First-principles data

PBEsol ΔSCF on r²SCAN+rVV10 geometries predicts that a B atom (in B2H5; bonded to 3 H and B, and to O of the surface) of reacted B2H6 (split into B2H5 (on O) and H (on Ga)) on pristine β-Ga2O3(010) (adsorbed at an areal density of 0.73/nm²) (remark: its lab check passed, but had no case like this; the surface is metastable, as it has a lower form; other products may be lower) has a core-level B 1s binding energy (from the vacuum level of the adsorbate-free surface, calibrated to one measured line) of 197.46 eV.